First-principles data

formula & case & method & remark & result \\
\hline
reaction [Cr(H$_{2}$O)$_{6}$]³⁺ + H$_{2}$PO$_{4}$⁻ ⇌ [Cr(H$_{2}$PO$_{4}$)(H$_{2}$O)$_{5}$]²⁺ + H$_{2}$O in aqueous solution & ligand, in any protonation state: phosphate & ωB97M-V/SMD//B3LYP-D4 with 12 explicit outer waters & this method missed its lab check; the method's mean absolute error on like measurements is 1.8 log units & log K for binding at 25 °C 2.5; ΔG° of reaction at 25 °C -14.2 kJ mol⁻¹ \\
[Ba(H$_{2}$O)$_{9}$]²⁺ + HPO$_{4}$²⁻ = [Ba(HPO$_{4}$)(H$_{2}$O)$_{7}$] + 2 H$_{2}$O (aqueous) & ligand, in any protonation state: phosphate & PBE0-D3(BJ)/SMD//B3LYP-D4 with 12 explicit outer waters & the same calculation in ωB97M-V/SMD missed its lab check; the method's mean absolute error on like measurements is 2.2 log units & log K for binding at 25 °C 0.6 \\
ligand substitution reaction [Ru(H$_{2}$O)$_{6}$]³⁺ + C$_{7}$H$_{6}$N$_{2}$ → [Ru(C$_{7}$H$_{6}$N$_{2}$)(H$_{2}$O)$_{5}$]³⁺ + H$_{2}$O in water & ligand, in any protonation state: benzimidazole & LC-ωPBE-D3(BJ)/SMD//B3LYP-D4 with no outer waters & the same calculation in ωB97M-V/SMD missed its lab check; the method's mean absolute error on like measurements is 8.8 log units & log K for binding at 25 °C 11.8 \\
inner-sphere complex formation in water ([Ti(H$_{2}$O)$_{6}$]³⁺ + Cl⁻ ⇌ [TiCl(H$_{2}$O)$_{5}$]²⁺ + H$_{2}$O) & - & r2SCAN-D4/SMD//B3LYP-D4 with no outer waters & the same calculation in ωB97M-V/SMD missed its lab check; the method's mean absolute error on like measurements is 8.8 log units & log K for binding at 25 °C 12.7 \\
reaction of aqueous [Pb(H$_{2}$O)$_{6}$]2+ with Cl- to form [PbCl(H$_{2}$O)$_{3}$]+ and 3 H$_{2}$O & - & ωB97M-V/SMD//B3LYP-D4 with 12 explicit outer waters & this method missed its lab check; the method's mean absolute error on like measurements is 1.8 log units & log K for binding at 25 °C 2.3; ΔG° of reaction at 25 °C -12.9 kJ mol⁻¹ \\
the aqueous equilibrium [Ga(H2PO4)(H2O)5]²⁺ + H2PO4⁻ ⇌ [Ga(H2PO4)2(H2O)4]⁺ + H2O & ligand, in any protonation state: phosphate & ωB97M-V/SMD//B3LYP-D4 with no outer waters & this method missed its lab check; the method's mean absolute error on like measurements is 8.1 log units & log K for binding at 25 °C 10.6; ΔG° of reaction at 25 °C -60.8 kJ mol⁻¹ \\
conversion of aqueous [Au(H$_{2}$O)$_{2}$]⁺ and C$_{2}$H$_{4}$NO$_{2}$⁻ into dissolved [Au(C$_{2}$H$_{4}$NO$_{2}$)(H$_{2}$O)] plus H$_{2}$O & ligand, in any protonation state: glycinate & r2SCAN-D4/SMD//B3LYP-D4 with 12 explicit outer waters & the same calculation in ωB97M-V/SMD missed its lab check; the method's mean absolute error on like measurements is 1.9 log units & log K for binding at 25 °C 8.6 \\
the aqueous equilibrium [CeCl(H2O)7]²⁺ + Cl⁻ ⇌ [CeCl2(H2O)7]⁺ & - & PBE0-D3(BJ)/SMD//B3LYP-D4 with no outer waters & the same calculation in ωB97M-V/SMD missed its lab check; the method's mean absolute error on like measurements is 8.8 log units & log K for binding at 25 °C 4.0 \\
ligand substitution reaction [Au(H$_{2}$O)$_{4}$]³⁺ + NH$_{3}$ → [Au(NH$_{3}$)(H$_{2}$O)$_{3}$]³⁺ + H$_{2}$O in water & - & r2SCAN-D4/SMD//B3LYP-D4 with 12 explicit outer waters & the same calculation in ωB97M-V/SMD missed its lab check; the method's mean absolute error on like measurements is 1.9 log units & log K for binding at 25 °C 13.1 \\
the aqueous equilibrium [FeF(H2O)5]⁺ + F⁻ ⇌ [FeF2(H2O)4] + H2O & - & ωB97M-V/SMD//B3LYP-D4 with 12 explicit outer waters & this method missed its lab check; the method's mean absolute error on like measurements is 1.8 log units & log K for binding at 25 °C 0.4; ΔG° of reaction at 25 °C -2.3 kJ mol⁻¹ \\
ligand exchange [Mn(H$_{2}$O)$_{6}$]²⁺ + C$_{2}$H$_{3}$O$_{2}$⁻ ⇄ [Mn(C$_{2}$H$_{3}$O$_{2}$)(H$_{2}$O)$_{4}$]⁺ + 2 H$_{2}$O in aqueous medium & ligand, in any protonation state: acetate & r2SCAN-D4/SMD//B3LYP-D4 with no outer waters & the same calculation in ωB97M-V/SMD missed its lab check; the method's mean absolute error on like measurements is 8.8 log units & log K for binding at 25 °C 6.9 \\
complexation equilibrium [Co(C$_{2}$O$_{4}$)(H$_{2}$O)$_{4}$](aq) + C$_{2}$O$_{4}$²⁻(aq) ⇌ [Co(C$_{2}$O$_{4}$)$_{2}$(H$_{2}$O)$_{2}$]²⁻(aq) + 2 H$_{2}$O & ligand, in any protonation state: oxalate & ωB97M-V/SMD//B3LYP-D4 with 12 explicit outer waters & this method missed its lab check; the method's mean absolute error on like measurements is 1.8 log units & log K for binding at 25 °C 2.6; ΔG° of reaction at 25 °C -14.9 kJ mol⁻¹ \\